Computed values

## HfZrO$_4$ (hafnium zirconate) in #7, H$_{\mathrm{i}}$-Ta$_{\mathrm{Hf}}$ complex, N↑ − N↓ equivalent to 1 μB at q = -1 and 0 μB at q = -2, higher-lying local minimum at q = -2
HSE results
transition level above valence band (-1/-2): 5.16 eV
transition level below conduction band (-1/-2): 0.46 eV

## monoclinic WO$_3$ (tungstic oxide) in #14, N$_{\mathrm{i}}$
r2SCAN with HSE06 band edges results
remark: a lower state may be missing; a charge may not be stable; an unsure finite-size correction; the host's gap is unsure
transition level above valence band (+5/+3): 1.23 eV
transition level below conduction band (+5/+3): 1.88 eV

## orthorhombic MgZnO$_2$ in #26, P$_{\mathrm{O}}$, ordered alloy, Wyckoff position 2a, neighbors: 2 Mg + 2 Zn, mean distance 1.98 Å
G0W0@r2SCAN + r2SCAN relaxation energies results
remark: an unsure finite-size correction; the host's gap may be too narrow; not converged with the cell's size; not checked against measurements
transition level above valence band (+3/+1): 2.17 eV

## monoclinic HfO2 in P21/c, Al on Hf's site next to Al on Hf's site, net spin 1 μB at charge +1 and 0 μB at charge 0
DD-r2SCAN results
remark: the same atoms are lower as another defect
transition level above valence band (+1/0): 1.32 eV
transition level below conduction band (+1/0): 5.26 eV

## monoclinic gallia, Pd$_{\mathrm{Ga}}$, at the Ga site with 6 O neighbors (average distance 2.00 Å), spin moment 0 μB in the +1 charge state and 1 μB in the 0 charge state
HISS results
remark: this method missed its lab check
transition level above valence band (+1/0): 2.78 eV
transition level below conduction band (+1/0): 2.61 eV

## diamond cubic Si in Fd-3m, Pt on Si's site next to interstitial O, net spin 0 μB at charge 0 and 1 μB at charge -1
HISS results
remark: this method missed its lab check
transition level above valence band (0/-1): 1.08 eV
transition level below conduction band (0/-1): 0.35 eV

## tetragonal Al$_2$SbAs in #115, O$_{\mathrm{i}}$, alloy with an ordered atomic arrangement
r2SCAN+rVV10 with HSE06 band edges results
remark: not converged with the cell's size; a lower state may be missing; spin-orbit coupling matters here, and is left out; a charge may not be stable
transition level above valence band (+1/0): 0.09 eV
transition level below conduction band (+1/0): 1.25 eV

## α-gallium mononitride, V$_{\mathrm{N}}$-Zn$_{\mathrm{Ga}}$ complex, spin magnetic moments of 0 and 1 μB in charge states +2 and +1, respectively
HISS results
remark: one charge is never the lowest (negative U); this method missed its lab check
transition level above valence band (+2/+1): 1.43 eV
transition level below conduction band (+2/+1): 2.62 eV

## zinc-blende GaAs in F-43m, interstitial As, net spin 0 μB at charge +1 and 1 μB at charge 0, in a metastable form at charge 0
DD-r2SCAN results
transition level above valence band (+1/0): 0.99 eV
transition level below conduction band (+1/0): 0.36 eV

## zircon-type ZrSiO$_4$, Cd$_{\mathrm{Si}}$
G0W0@r2SCAN + r2SCAN relaxation energies results
remark: the host's gap may be too narrow; the carriers probably lie mostly on the host's atoms; not converged with the cell's size; not checked against measurements
transition level above valence band (+2/+1): 1.29 eV

## added Mo atom in a-GeS$_2$, most stable site in each amorphous cell, cell-averaged
r²SCAN results
remark: not checked against measurements; a learned potential made the glass; the guest binds to a flaw of the glass in some cells
transition level above valence band (+1/0): 0.35 eV

## alpha-quartz silicon(IV) oxide, H$_{\mathrm{i}}$-Ge$_{\mathrm{Si}}$ complex, spin magnetic moments of 1 and 0 μB in charge states 0 and -1, respectively
r²SCAN results
remark: it has rearranged away from the named sites; one charge is never the lowest (negative U); this method missed its lab check
transition level above valence band (0/-1): 3.67 eV
transition level below conduction band (0/-1): 2.93 eV